Calculated properties

When fergusonite LaNbO₄ (C2/c) (+1.5% shear deformation between [100] and [010]) is calculated with r2SCAN, the strain energy is 0.314 meV per atom and the tangential stress is 0.481 GPa. When NbPtAg₃Pd (P1) is calculated with SevenNet-0 (machine-learned potential), the K0 is 153 GPa. We ran EAM (force field) on Ag₅Al₄ (Immm) ((010) plane strained biaxially by -2.4%) (remark: doubtful: it relaxed to a cell whose proportions differ from the given one's by over 8%) and found that its strain energy is 9.695 meV per atom and its mean in-plane normal stress in the tension-positive convention is -3.867 GPa. When GaAlO₃ (P2/m) is calculated with GAM, the effective mass of electrons is 0.40 m₀.